DFT results

The (01-12) surface of Si4TeO11 (space group R-3c) was studied in r2SCAN, where its surface energy equals 1.1 J/m2.

Within r2SCAN, the (110) GaRb2CsOS2 surface (space group P2_1/c) is found to have a surface energy of 0.3 J/m2.

the (100) CuAu-I Ga0.5Al0.5As surface was studied in r2SCAN, where its surface energy equals 0.8 J/m2.

the (11-21) Al3Fe2V surface (space group P-3m1) was studied in r2SCAN, where its surface energy equals 2.0 J/m2.

Within r2SCAN, the (100) TiPbBa2O6 surface (space group P4mm) is found to have a surface energy of 1.1 J/m2.

the (101) Mg2Li2NaKSi2S8 surface (space group P-4) was studied in r2SCAN+rVV10 (remark: perhaps lowered by a distortion), where its surface energy equals 0.5 J/m2.

Within r2SCAN, the (101) surface of YAg2Zn2GaTe2O12 (space group I41/acd) is found to have a surface energy of 1.1 J/m2.

Within r2SCAN, the (100) surface of Ca12Al8Sb15As (space group Pm) is found to have a surface energy of 0.7 J/m2.

Within r2SCAN, the (11-1) Ta2Sr3O8 surface (space group C2/c) is found to have a surface energy of 0.6 J/m2.

the (010) Ni15O16 surface (space group P-1) was studied in r2SCAN, where its surface energy equals 1.6 J/m2.

Within r2SCAN, the (210) AlCuAs4 surface (space group P4_1) is found to have a surface energy of 0.7 J/m2.

Within r2SCAN+rVV10, the (110) Ta5As4 surface (space group I4/m) is found to have a surface energy of 1.3 J/m2.

Within r2SCAN, the (11-1) In3Tl3Se2S4 surface (space group C2/m) is found to have a surface energy of 0.3 J/m2.

Within r2SCAN, the (201) CaSe2 surface (space group Pa-3) is found to have a surface energy of 0.5 J/m2.

Within r2SCAN, the (101) surface of KSr2Hg2V3O12 (space group I41/acd) (remark: perhaps lowered by a distortion) is found to have a surface energy of 0.7 J/m2.

The (11-23) surface of AuSiAs (space group R3m) was studied in r2SCAN, where its surface energy equals 0.8 J/m2.